We ran DFT-r2SCAN on SrNi4CuSi3 (Cmcm) and found that its density is 6.09 g/cm³, its energy above competing phases is 7 meV/atom, its cohesive energy is 4.78 eV/atom and its states at Fermi level is 0.38 per eV per atom.